We ran DFT-PBE on OsNi₂W₂Ta₃ (space group Pmma) and found that its V/N is 15.3 Å3/atom.

When HfRaO₃ (space group Pm3̄m) is calculated with DFT-r2SCAN, the formation energy from the elements is -3.57 eV atom⁻¹.